[GGA-PBE] Te7Se2 in P1: electron effective mass = 0.08 mₑ
[r2SCAN+SOC] Zr2W2C3 in R3m, neutral C interstitial, 28-atom cell, from the pure elements (remark: doubtful: it includes the strain energy of another functional's geometry): formation enthalpy = 0.3 eV
[SevenNet-0 (machine-learned potential)] FeAs4 in C2/c: formation energy = -0.2 eV per atom
[DFT-LDA] MnFePtCo in P4mm: calculated bandgap = 0.0 eV
[GGA-PBEsol] Ti2GaSi in Pmc21 (remark: doubtful: it includes the strain energy of another functional's geometry): formation energy = -0.6 eV per atom
[GGA-PBE] ScCu2InO4 in P-3m1, Mg substituting for Cu, 12.5% Mg substitution (remark: doubtful): net μ_spin per cell = 0.125 Bohr magnetons, highest spin moment of any atom = 0.005 Bohr magnetons
[r2SCAN meta-GGA] HfO2 in C2/m, (100) surface, 18.9 Å film: average nearest-neighbor distance = 1.976 Å, slab thickness d between the centres of the outermost atoms = 18.45 Å, shortest interatomic distance = 1.863 Å
[GGA-PBE] GaAlSb2 in Cm, (010) slab, d_slab = 8.4 Å: density of electronic states g(E) within roughly 0.2 eV on either side of the Fermi level = 0.352 states/eV per atom
[HSEsol] Pb2SSe in P4/mmm, (110) slab, d_slab = 12.0 Å: EA = 3.4 eV
[GGA-PBEsol] BaGe5 in Imma: calculated bandgap = 0.0 eV
[WC] LiCrO2 in C2/m, neutral Cr-on-Li antisite, 32-atom cell, from the pure elements (remark: doubtful: it includes the strain energy of another functional's geometry): formation enthalpy = 4.1 eV
[rev-vdW-DF2] WMoSTe3 in Imm2: cell volume per atom = 24 Å³/atom